When the reaction NiCl* → Ni* + Cl* on Ni/Si-terminated NiSi(010) (axes b < a < c) is calculated with harmonic transition-state theory on RPBE//rev-vdW-DF2 (remark: the saddle has no imaginary mode on a rigid slab; the saddle is mainly another motion than the bond's breaking), the log10 k_fwd (s⁻¹) at 200 °C is 11.0, the log10 k_fwd (s⁻¹) at 300 °C is 11.2, the log10 k_fwd (s⁻¹) at 400 °C is 11.4 and the log10 of the site-normalized backward rate constant in s⁻¹ at unit coverages, 300 °C is 9.6.
We ran harmonic transition-state theory on r²SCAN+rVV10//rev-vdW-DF2 on the reaction Ru(Me-amd)2(CO)2* + O* → Ru(Me-amd)(CO)2* + CH3NC(CH3)(O)NCH3* on Ru(0001) (Me-amd: N,N'-dimethylacetamidinate) (remark: the same calculation in rev-vdW-DF2 missed its lab check on barriers; the saddle is only one stage's, and another may be higher; the barrier may be far too high, as the path may not begin at the reactant's lowest pose; DFT didn't follow the whole path) and found that its 200 °C forward rate constant per site at unit coverages, log10(k/s⁻¹) is -13.6, its 300 °C forward rate constant per site at unit coverages, log10(k/s⁻¹) is -9.0 and its 400 °C forward rate constant per site at unit coverages, log10(k/s⁻¹) is -5.7.
We ran harmonic transition-state theory on r²SCAN+rVV10//rev-vdW-DF2 on the reaction CH2CHCH(CH2)O* → CH2CCH(CH2)O* + H* on Ir(100) (remark: the same calculation in rev-vdW-DF2 missed its lab check on barriers) and found that its log10 k_fwd (s⁻¹) at 200 °C is 9.2, its log10 k_fwd (s⁻¹) at 300 °C is 9.9, its log10 k_fwd (s⁻¹) at 400 °C is 10.4 and its log10 of the site-normalized backward rate constant in s⁻¹ at unit coverages, 300 °C is 7.2.
We ran harmonic transition-state theory on rev-vdW-DF2 on the reaction Rh(cod)(Cp)* → Rh(cyclo[CH2CH2CHCHCH2CHCHCH])(Cp)* + H* on Rh(211) precovered with 7.9 O per nm² (1.78 nm² cell, cod: 1,5-cyclooctadiene) (remark: this method missed its lab check on clean surfaces' barriers; the surface itself rearranges; the layer rearranges into a higher form than its reference, and a lower one may exist; an adsorbate's ring lies on the surface, and has nearly left its metal; the barrier may be too high, as the path starts above the reactants' lowest state; may be too fast, as any rise to the separated fragments isn't counted) and found that its log10 k_fwd (s⁻¹) at 200 °C is 3.8, its log10 k_fwd (s⁻¹) at 300 °C is 5.3 and its log10 k_fwd (s⁻¹) at 400 °C is 6.4.
We ran harmonic transition-state theory on RPBE//rev-vdW-DF2 on adsorbed AlH3Cl → adsorbed AlH3 + adsorbed Cl on η2-CuAl(001) with Al/Cu termination, lattice axes labelled so that b < c < a (remark: an earlier saddle may be higher) and found that its log10 k_fwd (s⁻¹) at 200 °C is 7.9, its log10 k_fwd (s⁻¹) at 300 °C is 8.8, its log10 k_fwd (s⁻¹) at 400 °C is 9.3 and its log10 of the site-normalized backward rate constant in s⁻¹ at unit coverages, 300 °C is 9.6.
When the surface reaction AlH(CH3)2* → Al(CH3)2* + H* on aluminum-terminated Al3Ta(110) precovered with 3.6 N(CH3)2/nm² (surface cell area 1.4 nm²) is calculated with harmonic transition-state theory on RPBE//rev-vdW-DF2 (remark: the reactant is unbound in this method, so this means little), the log10 k_fwd (s⁻¹) at 200 °C is 8.8, the log10 k_fwd (s⁻¹) at 300 °C is 9.6 and the log10 k_fwd (s⁻¹) at 400 °C is 10.2.
We ran harmonic transition-state theory on RPBE//rev-vdW-DF2 on *ZrHBr3 + *H → *ZrBr3 + *H2 on ZrAl3(110) (D0₂₃, Al-terminated) (remark: only an estimate, as no saddle converged) and found that its 200 °C forward rate constant per site at unit coverages, log10(k/s⁻¹) is -2.1, its 300 °C forward rate constant per site at unit coverages, log10(k/s⁻¹) is 0.6, its 400 °C forward rate constant per site at unit coverages, log10(k/s⁻¹) is 2.5 and its log10 of the site-normalized backward rate constant in s⁻¹ at unit coverages, 300 °C is 4.4.
We ran harmonic transition-state theory on optB88-vdW//rev-vdW-DF2 on the reaction CH2CHCHC* → CHCHCHC* + H* on Si/Ti-terminated C54-TiSi2(131) (axes a < b < c) (remark: the same calculation in rev-vdW-DF2 missed its lab check on barriers; the barrier may be far too high, as the path may not begin at the reactant's lowest pose) and found that its log10 k_fwd (s⁻¹) at 200 °C is 1.3, its log10 k_fwd (s⁻¹) at 300 °C is 3.3, its log10 k_fwd (s⁻¹) at 400 °C is 4.8 and its log10 of the site-normalized backward rate constant in s⁻¹ at unit coverages, 300 °C is 3.0.
We ran harmonic transition-state theory on RPBE//rev-vdW-DF2 on the surface reaction SiH3CH3* → SiH2CH3* + H* on silicon-terminated NbSi2(10-12) precovered with 3.9 N(CH3)2/nm² (surface cell area 1.53 nm²) (remark: an adsorbed state may be short-lived; the layer rearranges into a higher form than its reference, and a lower one may exist; the reactant is unbound in this method, so this means little) and found that its log10 k_fwd (s⁻¹) at 200 °C is 2.1, its log10 k_fwd (s⁻¹) at 300 °C is 3.6 and its log10 k_fwd (s⁻¹) at 400 °C is 4.6.
When the reaction Mo((CH3)3CN)2(N(CH3)2)2* → Mo(CH3C(CH2)(CH3)N)((CH3)3CN)(N(CH3)2)2* + H* on Mo(110) precovered with 2.3 (CH3)3CN per nm² (surface cell area 1.75 nm²) is calculated with harmonic transition-state theory on optB88-vdW//rev-vdW-DF2 (remark: the same calculation in rev-vdW-DF2 missed its lab check on clean surfaces' barriers; may be too fast, as any rise to the separated fragments isn't counted), the log10 k_fwd (s⁻¹) at 200 °C is 5.9, the log10 k_fwd (s⁻¹) at 300 °C is 7.2 and the log10 k_fwd (s⁻¹) at 400 °C is 8.1.
When the elementary step CHCCHCC* → CCCHCC* + H* on CoAl(110) (Al/Co termination, I precoverage 3.3 nm⁻²) (surface cell area 0.91 nm²) is calculated with harmonic transition-state theory on r²SCAN+rVV10//rev-vdW-DF2 (remark: the same calculation in rev-vdW-DF2 missed its lab check on clean surfaces' barriers; the barrier may be too high, as the path starts above the reactants' lowest state; the slab's lower magnetic state isn't used), the log10 k_fwd (s⁻¹) at 200 °C is 0.6, the log10 k_fwd (s⁻¹) at 300 °C is 2.9, the log10 k_fwd (s⁻¹) at 400 °C is 4.5 and the log10 of the site-normalized backward rate constant in s⁻¹ at unit coverages, 300 °C is 2.9.
We ran harmonic transition-state theory on r²SCAN+rVV10//rev-vdW-DF2 on the surface reaction Co(CH2CHCH2)(CO)3(a) → Co(CH2CHCH2)(CO)2(a) + CO(a) on Si-terminated CoSi2(111) with Co preadsorbed at 6.1 atoms nm⁻² (surface cell area 1.49 nm²) (remark: the same calculation in rev-vdW-DF2 missed its lab check on clean surfaces' barriers; a bond is so stretched that an adsorbate may be little more than its pieces; may include the slab's own magnetism; the barrier may be far too high, as the path may not begin at the reactant's lowest pose; may be too fast, as any rise to the separated fragments isn't counted) and found that its log10 k_fwd (s⁻¹) at 200 °C is 3.7, its log10 k_fwd (s⁻¹) at 300 °C is 5.2 and its log10 k_fwd (s⁻¹) at 400 °C is 6.3.
We ran harmonic transition-state theory on RPBE//rev-vdW-DF2 on the surface reaction CH2NN_ads → CH2_ads + N2_ads over Pt(111) and found that its log10 k_fwd (s⁻¹) at 200 °C is 9.8, its log10 k_fwd (s⁻¹) at 300 °C is 10.5, its log10 k_fwd (s⁻¹) at 400 °C is 11.0 and its log10 of the site-normalized backward rate constant in s⁻¹ at unit coverages, 300 °C is 0.9.
When the reaction Al(CH3CH(CH2)CH3)3* → Al(CH3CH(CH2)CH3)2* + CH3CH(CH2)CH3* on Al-terminated RuAl(100) precovered with 1.2 chd per nm² (1.61 nm² cell, chd: 1,3-cyclohexadiene) is calculated with harmonic transition-state theory on rev-vdW-DF2 (remark: this method missed its lab check on clean surfaces' barriers; the path may rise further; only an estimate, as no saddle converged; may be too fast, as any rise to the separated fragments isn't counted), the log10 k_fwd (s⁻¹) at 200 °C is 10.8, the log10 k_fwd (s⁻¹) at 300 °C is 11.0 and the log10 k_fwd (s⁻¹) at 400 °C is 11.1.
We ran harmonic transition-state theory on r²SCAN+rVV10//rev-vdW-DF2 on the reaction H2* → 2 H* on Si-terminated IrSi(011) (axes b < a < c) precovered with 15.3 Si per nm² (surface cell area 1.57 nm²) (remark: the same calculation in rev-vdW-DF2 missed its lab check on clean surfaces' barriers; a stray imaginary mode, so a lower structure may lie near; the layer is metastable) and found that its log10 k_fwd (s⁻¹) at 200 °C is 3.6, its log10 k_fwd (s⁻¹) at 300 °C is 4.6 and its log10 k_fwd (s⁻¹) at 400 °C is 5.2.
We ran harmonic transition-state theory on optB88-vdW//rev-vdW-DF2 on splitting of adsorbed cyclo[CH(SiI2)CHCHCHCH] into adsorbed Cp and adsorbed SiI2 on the Si-terminated (110) facet of Mo5Si3 (remark: the same calculation in rev-vdW-DF2 missed its lab check on barriers) and found that its log10 k_fwd (s⁻¹) at 200 °C is 4.2, its log10 k_fwd (s⁻¹) at 300 °C is 5.8, its log10 k_fwd (s⁻¹) at 400 °C is 7.0 and its log10 of the site-normalized backward rate constant in s⁻¹ at unit coverages, 300 °C is 7.1.
When the reaction Co(acac)3* → Co(CH3C(O)CHC(CH2)O)(acac)2* + H* on Co/Si-terminated CoSi(100) precovered with 14.1 Si per nm² (1.56 nm² cell, acac: acetylacetonate) is calculated with harmonic transition-state theory on rev-vdW-DF2 (remark: this method missed its lab check on clean surfaces' barriers; the surface itself rearranges; may be too fast, as any rise to the separated fragments isn't counted), the log10 k_fwd (s⁻¹) at 200 °C is 4.2, the log10 k_fwd (s⁻¹) at 300 °C is 6.0, the log10 k_fwd (s⁻¹) at 400 °C is 7.2 and the common logarithm of the reaction probability per molecule striking the surface from the gas at 300 °C is -8.2.
We ran harmonic transition-state theory on RPBE//rev-vdW-DF2 on the splitting of adsorbed MoF5 into adsorbed MoF4 and one fluorine adatom on Si-terminated Mo3Si(110) with silicon predeposited at an areal density of 8.9 atoms/nm² (surface cell area 1.35 nm²) (remark: may be too fast, as any rise to the separated fragments isn't counted) and found that its log10 k_fwd (s⁻¹) at 200 °C is 12.0, its log10 k_fwd (s⁻¹) at 300 °C is 12.3, its log10 k_fwd (s⁻¹) at 400 °C is 12.4 and its common logarithm of the reaction probability per molecule striking the surface from the gas at 300 °C is -0.4.
We ran harmonic transition-state theory on RPBE//rev-vdW-DF2 on the reaction Hf(NH3)I2* → Hf(NH2)(HI)I* on Hf/N-terminated HfN(100) (remark: only an estimate, as no saddle converged) and found that its log10 k_fwd (s⁻¹) at 200 °C is -1.2, its log10 k_fwd (s⁻¹) at 300 °C is 1.3, its log10 k_fwd (s⁻¹) at 400 °C is 3.0 and its log10 of the reverse rate constant in s⁻¹ at 300 °C is 11.9.
We ran harmonic transition-state theory on optB88-vdW//rev-vdW-DF2 on the reaction Ni(CH2CHCH2)(Cp)* → Ni(Cp)* + CH2CHCH2* on Ni-terminated δ-Ni2Si(100) (axes b < a < c) precovered with 7.6 H per nm² (surface cell area 1.05 nm²) (remark: the same calculation in rev-vdW-DF2 missed its lab check on clean surfaces' barriers; the layer rearranges into a higher form than its reference, and a lower one may exist; an adsorbate's ring lies on the surface, and has nearly left its metal; close to its periodic image, so may depend on the cell's size; a lower path may have been missed; only an estimate, as no saddle converged; may be too fast, as any rise to the separated fragments isn't counted) and found that its log10 k_fwd (s⁻¹) at 200 °C is 10.4, its log10 k_fwd (s⁻¹) at 300 °C is 11.0 and its log10 k_fwd (s⁻¹) at 400 °C is 11.5.
We ran harmonic transition-state theory on optB88-vdW//rev-vdW-DF2 on the reaction SiH3N(CH3)2* → N(CH3)2* + SiH3* on Ru/Si-terminated CsCl-type RuSi(110) precovered with 14.4 Si per nm² (0.97 nm² cell) (remark: the same calculation in rev-vdW-DF2 missed its lab check on clean surfaces' barriers) and found that its log10 k_fwd (s⁻¹) at 200 °C is 6.1, its log10 k_fwd (s⁻¹) at 300 °C is 7.1, its log10 k_fwd (s⁻¹) at 400 °C is 7.8 and its common logarithm of the reaction probability per molecule striking the surface from the gas at 300 °C is -4.5.
We ran harmonic transition-state theory on r²SCAN+rVV10//rev-vdW-DF2 on the reaction SiF* → F* + Si* on Si-terminated HfSi(210) (axes b < c < a) (remark: the same calculation in rev-vdW-DF2 missed its lab check on barriers) and found that its log10 k_fwd (s⁻¹) at 200 °C is 10.9, its log10 k_fwd (s⁻¹) at 300 °C is 11.2, its log10 k_fwd (s⁻¹) at 400 °C is 11.5 and its log10 of the site-normalized backward rate constant in s⁻¹ at unit coverages, 300 °C is 4.4.
When the reaction Ni(tmeda)Cl2* → Ni(CH3N(CH3)CH2CHN(CH3)CH3)Cl2* + H* on Al/Ni-terminated NiAl(110) precovered with 5.5 C2H5 per nm² (1.64 nm² cell, tmeda: tetramethylethylenediamine) is calculated with harmonic transition-state theory on optB88-vdW//rev-vdW-DF2 (remark: the same calculation in rev-vdW-DF2 missed its lab check on clean surfaces' barriers; the layer has a lower arrangement that the search missed; the layer rearranges into a higher form than its reference, and a lower one may exist; the search may have missed a lower arrangement of the layer; the barrier may be too low, as DFT didn't follow the whole path; only an estimate, as no saddle converged; may be too fast, as any rise to the separated fragments isn't counted), the log10 k_fwd (s⁻¹) at 200 °C is -13.2, the log10 k_fwd (s⁻¹) at 300 °C is -8.3, the log10 k_fwd (s⁻¹) at 400 °C is -4.9 and the log10 of the unblocked reaction probability per gas-surface encounter at 300 °C (no blocking by the layer) is -15.2.
When the CH3CCHC* → CH2CCHC* + H* step on the (101) face of Al/Cu-terminated θ-CuAl2 is calculated with harmonic transition-state theory on optB88-vdW//rev-vdW-DF2 (remark: the same calculation in rev-vdW-DF2 missed its lab check on barriers), the log10 k_fwd (s⁻¹) at 200 °C is -2.0, the log10 k_fwd (s⁻¹) at 300 °C is 0.6, the log10 k_fwd (s⁻¹) at 400 °C is 2.4 and the log10 of the site-normalized backward rate constant in s⁻¹ at unit coverages, 300 °C is 6.1.